Within GFN1-xTB (tight binding), a neutral Si vacancy (site 2 of 3) in Si$_{3}$C [No. 44] (40-atom cell) is found to have a density of states within about 0.4 eV of the Fermi level of 0.141 states/eV per atom.
Within revPBE, I substituting for S (next to 1 Cd and 3 Zn) in CdZnS2 [P3m1] (5.56% I) is found to have a calculated widest gap near the Fermi level of 1.515 eV and a calculated gap between filled and empty levels of 0.000 eV.
Within AM05, a neutral O self-interstitial in Ag$_{2}$BiO$_{3}$ [No. 7] (24-atom cell, from the pure elements) (remark: doubtful: it includes the strain energy of another functional's geometry) is found to have a defect formation energy of 0.99 eV.
Within GGA-PBE, Ga$_{2}$Al$_{3}$P$_{4}$As(11-20) surface [No. 160] (7.9 Å film) is found to have a surface energy of 0.77 J/m2.
Ag2Se [Cmcm] was studied in GGA-PBEsol, where its lattice constant a equals 4.603 Å, its lattice constant b equals 7.765 Å, its lattice constant c equals 7.276 Å, its density equals 7.527 g/cm³, its mean distance to the nearest neighbour equals 2.533 Å and its shortest distance between two atoms equals 2.501 Å. Experiment gives Ag2Se (P212121) a density of 8.19 g/cm³.
Within HSE06@PBE, matlockite-type PbFBr is found to have a calculated widest gap near the Fermi level of 3.427 eV and a calculated gap between filled and empty levels of 3.427 eV.
HfTa$_{2}$Mo$_{2}$WC$_{6}$ [No. 6] was studied in SCAN (remark: doubtful: it includes the strain energy of another functional's geometry), where its energy of formation equals -0.29 eV/atom.
Sb substituting for Se (site 3 of 3) in Cu$_{2}$SSe [No. 156] (11.1% Sb) was studied in DFT-LDA, where its density of states within about 0.4 eV of the Fermi level equals 0.351 states/eV per atom.
Within PBE+D3(BJ), BaSnF4 [P4/nmm] is found to have a lattice constant a of 4.395 Å and a lattice constant c of 10.88 Å. Experimentally, it has a = 4.36, c = 11.409 Å (tetragonal, powder, precipitated and leached in water, crystallites about 7 by 21 nm, X-ray diffraction).
TaNbAs$_{2}$P$_{2}$ [No. 8] was studied in DFT-LDA, where its density of states within about 0.4 eV of the Fermi level equals 0.134 states/eV per atom.
C substituting for N (next to 2 In and 4 Sc) in Sc$_{3}$InN$_{4}$ [No. 139] (6.25% C) was studied in r²SCAN (remark: doubtful), where its net spin moment of the cell equals 0.219 μB and its largest spin moment on one atom equals 0.050 μB.
Within r²SCAN, Fe$_{4}$Co(100) surface [No. 12] (3.5 Å film) (remark: doubtful) is found to have a density of states within about 0.2 eV of the Fermi level of 1.861 states/eV per atom.